Calculated properties

## bond scission of adsorbed SiI2CH2CHCH2 that gives CH2CHCH2* and SiI2* on the Si-terminated (111) surface of CoSi2
r²SCAN+rVV10//rev-vdW-DF2 results
remark: the same calculation in rev-vdW-DF2 missed its lab check
Ea from the adsorbed reactant: 0.83 eV

## amorphous InGaZnO4, O atom (bonded to 2 In and 2 Zn; 3.44 Å from the defect) at interstitial H (charge +1; as a hydroxyl; nearest metals Zn at 2.4 Å, In at 2.7 Å, In at 2.9 Å, Zn at 2.9 Å and In at 2.9 Å)
LAK on r²SCAN geometries results
remark: such values missed their lab check; a learned potential made the glass; includes a lasting rearrangement of the glass
C_Q (e²qQ/h) of ¹⁷O: -2.52 MHz

## aqueous-phase Si–N bond breaking by H3PO4 in silicon nitride modeled by the Si(NH2)F2-NH2 cluster, 3 extra explicit H2O, [etchant] = 1 M, associative pathway
r²SCAN-D4/SMD//B3LYP-D4 results
remark: this method missed its lab check; ωB97M-V's Si-N barriers are far below those from measured etch rates
activation free energy at 25 °C (largest rise from the reactants or any earlier minimum): 56.5 kJ mol⁻¹
log10 of the reaction rate per bond in 1/s from the Eyring equation at 25 °C with 1 M etchant: 2.9

## dissociative electron attachment to gas-phase ReI5 yielding ReI4⁻ + I
PBE0-D3(BJ)//ωB97X-D3(BJ) results
remark: not checked against measurements
thermodynamic threshold (T = 0 K): -1.79 eV

## reaction Me-amd* → CH3NC(CH3)NCH2* + H* on Al/Ir-terminated IrAl(110), Me-amd: N,N'-dimethylacetamidinate
r²SCAN+rVV10//rev-vdW-DF2 results
remark: not checked against measurements
ΔE of reaction with adsorbates at infinite separation: -0.45 eV

## adsorbate-free Ir(111), B atom (in BH; bonded to H, and to 3 Ir of the surface) of reacted BH3 (split into BH (on Ir) and 2 × H (on Ir)), coverage 0.98 × 10¹⁴ cm⁻²
r²SCAN ΔSCF on r²SCAN+rVV10 geometries results
remark: its lab check passed, but had no case like this; other products may be lower
Fermi-referenced B 1s XPS binding energy calibrated to a single measured peak: 188.43 eV

## electron-induced dipolar dissociation of gaseous RhBr4 into Br⁻ and RhBr3⁺
ωB97M-V//ωB97X-D3(BJ) results
remark: not checked against measurements; a ground state's spin is unsure
thermodynamic threshold (T = 0 K): 7.88 eV

## free pair of neutral sodium and potassium atoms, for the lowest-energy unrestricted determinant found
scalar-relativistic r²SCAN results
number of excess majority-spin electrons at a distance of 0.4 Å: 2
number of excess majority-spin electrons at a distance of 0.5 Å: 2
number of excess majority-spin electrons at a distance of 0.6 Å: 2
number of excess majority-spin electrons at a distance of 0.7 Å: 2
number of excess majority-spin electrons at a distance of 0.8 Å: 0.00
number of excess majority-spin electrons at a distance of 0.9 Å: 0.00

## AlN(10-10) with all top-layer Al and N atoms singly terminated by NH2 and H, respectively, etch step *Al + *NH2 + HF(g) → *Al-F + NH3(g) (HF turning NH2 into NH3), cell area 0.93 nm²
r²SCAN+rVV10 results
remark: not checked against measurements; a higher saddle may lie on the way; the saddle covers only a later part of the step
activation energy relative to the start of the reaction path: 0.62 eV
transition-state energy minus the sum of the isolated reactant energies: -0.51 eV

## the gas-phase reaction Ga(OH)3 → Ga(OH)2 + OH
a collision-limit estimate on ωB97M-V//PBE0-D3(BJ) results
remark: not checked against measurements
upper bound on log10(k∞/s⁻¹) at 200 °C: -28.0
upper bound on log10(k∞/s⁻¹) at 300 °C: -20.0
upper bound on log10(k∞/s⁻¹) at 400 °C: -14.3

## gaseous MoClI, name: chloroiodomolybdenum
binary-encounter-Bethe (BEB) theory on Hartree-Fock orbitals with an ωB97M-V threshold results
remark: not checked against measurements; Hartree-Fock's electronic state may differ from DFT's
total EI cross section (10 eV): 0.175 Å²
total EI cross section (12 eV): 1.10 Å²
total EI cross section (15 eV): 3.36 Å²
total EI cross section (20 eV): 6.73 Å²
total EI cross section (30 eV): 10.5 Å²
total EI cross section (50 eV): 12.9 Å²

## the gas-phase dissociative electron attachment e⁻ + AlH2(NEtMe) → AlH(NEtMe) + H⁻
B2GP-PLYP-D3(BJ)//ωB97X-D3(BJ) results
remark: not checked against measurements
thermodynamic threshold (T = 0 K): 3.07 eV

## hydroxylated monoclinic HfO2(-111), with 2.3 terminal OH and 2.3 bridging OH per nm², surface O atom (bonded to Hf, and to Hf of the adsorbate; level with the adsorbate-free surface's top heavy atom) beside the adsorbed product of the step O-H* + O-HfI3* → (O)2HfI2* + HI (earlier: HfI4 binds at O-H and loses I as HI), coverage 0.76 per nm²
r²SCAN+rVV10 results
remark: the product may have lower forms
O-Hf bond distance: 2.02 angstrom
substrate–adsorbate bond distance d(O–Hf): 1.88 angstrom

## a free-standing (011) film of 8 cation layers cut from polar orthorhombic (Pca21) ZrO2, polar axis c, in-plane lattice relaxed, with areas as cut, with 1 × (OH⁻ added on the positive face and H⁺ added on the negative face) per 38 Å² cell
one-shot HSE06 on r²SCAN+rVV10 orbitals and geometries results
remark: not checked against measurements; sensitive to the arrangement of H; the k-mesh can miss a band edge
ionization energy at the positive polar face: 7.80 eV
ionisation potential at the negatively polarised face: 6.95 eV
Eea (positively polarised face): 2.47 eV
electron affinity χ of the negatively poled surface: 1.62 eV
computed band-gap energy (counting any surface states): 5.34 eV

## beta-Si3N4 (P63/m), vacancy of N, charge +2, spin 1/2, on the N site with 3 Si at a mean 1.73 Å, about Cs symmetry, nucleus: Si with 3 N at 1.68 Å, with the most spin
HSE06 results
remark: this charge is never the stable one; the isotropic part lacks core polarization
²⁹Si isotropic hf coupling (Axx + Ayy + Azz)/3: -93.2 MHz
axial component b of the ²⁹Si hyperfine tensor (A∥ = a + 2b): -14.2 MHz

## *AlH3Br → *AlH2Br + *H over Mo(110)
harmonic transition-state theory on r²SCAN+rVV10//rev-vdW-DF2 results
remark: the same calculation in rev-vdW-DF2 missed its lab check on barriers; a bond is so stretched that an adsorbate may be little more than its pieces
decadic logarithm of the forward rate coefficient in s⁻¹ at 200 °C: 12.2
decadic logarithm of the forward rate coefficient in s⁻¹ at 300 °C: 12.3
decadic logarithm of the forward rate coefficient in s⁻¹ at 400 °C: 12.4

## first intermediate in the aqueous cleavage of the Si-N bond of Si(SiH3)2(NH2)-NHSiH3 (a cluster model of silicon-rich nitride) by acid hydrolysis with H3O⁺, 3 further explicit waters, etchant at 1 mol/L, associative path; at this point: adduct
B3LYP-D4/C-PCM results
Si-N bond distance (bond to the leaving group): 1.760 angstrom
Si-O bond length (entering group): 1.781 angstrom
angle between the newly formed bond and the leaving-group bond: 91 degrees

## single Rh atom adsorbed on TiN(111) with a complete O overlayer at the bulk-continuation N sites
rev-vdW-DF2 results
remark: the same calculation in r2SCAN+rVV10 missed its lab check on metal adatoms; an idealized termination
Eb of the adatom relative to the free atom (negative = bound): -2.785 eV

## α-quartz SiO2, complex of a H interstitial and a Ga atom occupying a Si lattice site, total spin moment of 0 μB in the 0 charge state and 1 μB in the -1 charge state
HSE06 results
remark: it has rearranged away from the named sites; one charge is never the lowest (negative U); one vibration describes it poorly; from an extrapolated curve; such barriers missed their lab check, and real ones can be far lower
classical barrier for electron capture at charge state 0 (configuration-coordinate diagram): 1.11 eV
activation barrier for capture of an electron at charge 0, Marcus model: 0.46 eV
Marcus activation energy for hole capture by the defect in charge state -1: 1.83 eV

## amorphous oxide with a metal composition of In:Ga:Zn = 1:1:4, O atom (neighbours Ga at 1.85 Å (which has 4 O), Zn at 1.99 Å (4 O), Zn at 2.06 Å (4 O), Zn at 2.40 Å (4 O); 2.82 Å from the defect) at an O vacancy (charge 0; the missing O was bonded to 2 Ga and 1 Zn; nearest metals Ga at 1.4 Å, Ga at 1.6 Å, Zn at 1.7 Å, Ga at 3.1 Å and Ga at 3.5 Å), 1 eV broadening, energies calibrated against the measured ZnO peak
r²SCAN with half a core hole results
remark: such values missed their lab check; a learned potential made the glass
E_onset (O K-edge, σ = 0.25 Mb): 531.84 eV
O K-edge XAS intensity-weighted average energy (IWAE, 528–548 eV): 538.56 eV
photon energy of the 1st of 4 absorption maxima at the oxygen K edge: 534.9 eV
O K-edge absorption peak energy (2nd of 4 peaks): 537.4 eV
energy position of peak 3 of 4 in the O K-edge absorption spectrum: 541.2 eV
photon energy of the 4th of 4 absorption maxima at the oxygen K edge: 543.0 eV

## clean ruthenium (0001) surface, bis(2,4-dimethylpentadienyl)ruthenium adsorbed on a full inhibitor layer of acetylacetone (enol) (bound by Hacac → C5H7O2* + ½ H2; 2.5 per nm²), less one molecule per cell,, surface cell area 1.57 nm²
r²SCAN+rVV10 results
shortest adsorbate–surface H–Ru distance (H of the adsorbate, Ru of the surface): 2.58 angstrom
elevation of the precursor's Ru above the highest non-hydrogen atom of the undisturbed layer: 2.3 angstrom
Bader charge of the adsorbate: -0.01 e

## additional copper atom in the amorphous NbN matrix, relaxed from the largest voids, site-averaged
r2SCAN results
remark: a learned potential made the glass
Bader charge of Cu at the saddle point of the lowest-barrier hop: 0.39 e
Bader volume of Cu at the saddle point of the lowest-barrier hop: 11.4 Å³
magnetic moment of Cu at the saddle point of the lowest-barrier hop: 0.0 μB
shortest interatomic distance to Cu at the saddle point of the minimum-barrier jump: 1.97 angstrom

## ScAl3 (Pm-3m, #221), Pd diffusing by the vacancy mechanism, Al-site substitutional–vacancy pair, vacancy also on the Al site
r2SCAN results
net Bader charge of the Pd atom in the transition state: -2.39 e
local magnetic moment on Pd in the transition state: 0.0 μB
saddle-point relaxation volume: 3.5 Å³
d_min(Pd-Al) at the TS: 2.40 angstrom
d_min(Pd-Sc) at the TS: 3.01 angstrom

## gas-phase reaction WO2Et2 → WO2Et + Et
ωB97M-V//PBE0-D3(BJ) results
enthalpy of bond dissociation at 298 K: 307.3 kJ mol⁻¹
Gibbs free energy change of the reaction at 298 K and 1 bar: 254 kJ mol⁻¹
Gibbs free energy change of the reaction at 500 K and 1 bar: 216 kJ mol⁻¹
Gibbs free energy change of the reaction at 700 K and 1 bar: 178 kJ mol⁻¹

## intermediate in the gas-phase ligand-exchange reaction IrF6 + BCl3 → IrClF5 + BCl2F, quartet, whose only reacting bonds are the old Ir-F and the new B-F
ωB97M-V//ωB97X-D3(BJ) results
remark: not checked against measurements; strong spin-orbit coupling is left out
H(298 K) − ΣH(free reactants, 298 K): 8.0 kJ mol⁻¹

## Σ9 (7 7 10)/(-1 -1 14)[1-10] asymmetric tilt grain boundary in bcc Ta
r2SCAN results
remark: this method missed its lab check; may depend on the cell's size
grain boundary energy: 1.433 J/m^2
excess volume per unit area: 0.27 angstrom

## H interstitial in amorphous In-Ga-Zn-O (In:Ga:Zn = 1:3:6), q = +1, hydroxyl site: O coordinated by Zn (2.08 Å), Zn (2.15 Å), In (2.32 Å), next O 2.18 Å away from H
r2SCAN results
remark: a learned potential made the glass; this method's wavenumbers just missed their lab check
harmonic wavenumber of the O–H stretching mode: 3745 cm⁻¹
O–H bond length: 0.966 angstrom
Bader charge of H: 0.56 e

## P_Mo in MoSi2(112) (tetragonal, Si-terminated, site depth 3.1 Å)
rev-vdW-DF2 results
remark: this method missed its lab check on pure metals; metastable, as a structure with a displaced host atom lies lower
ΔE_sub (P from PH3(g) − 3/2 H2(g), Mo to Mo(s)): 3.39 eV
segregation energy ΔE_seg referenced to a like site 5.0 Å beneath the surface (negative values favour this site): -0.71 eV

## the product complex of the gas-phase silylation Ni(CH2CHCH2)Cp + SiH4 → Ni(SiH3)Cp + CH3CHCH2, singlet
ωB97M-V//ωB97X-D3(BJ) results
remark: not checked against measurements
H(298 K) − ΣH(free reactants, 298 K): -62.5 kJ mol⁻¹

## gaseous Rh(O2CH)2, name: bis(formato)rhodium
ωB97X-D3(BJ) results
r(Rh-O) (center to ligand): 2.078 angstrom
smallest O–Rh–O bond angle: 63 degrees
maximum O-Rh-O angle: 180 degrees

## corundum (Al2O3), complex of a Ge atom occupying an Al lattice site and a C atom occupying an O lattice site, in the q = -1 charge state
r2SCAN results
remark: such values missed their lab check, which had only other elements
initial-state Al 2p BE shift vs. pristine bulk (one atom, 2.2 Å from defect center): -1.34 eV
initial-state Al 2p BE shift vs. pristine bulk (one atom, 2.4 Å from defect center): -1.42 eV
initial-state Al 2p BE shift vs. pristine bulk (one atom, 2.6 Å from defect center): -1.27 eV
initial-state Al 2p BE shift vs. pristine bulk (one atom, 3.2 Å from defect center): -0.39 eV

## gaseous Sn(NMe2)2⁻, doublet, anion of: bis(dimethylamido)tin
ωB97X-D3(BJ) results
net atomic charge of tin in the Hirshfeld scheme: -0.14 e
Hirshfeld charge q(NMe2) of each dimethylamido ligand: -0.43 e
unpaired spin population on tin from Hirshfeld analysis: 0.80
spin population on each dimethylamido group from Hirshfeld partitioning: 0.10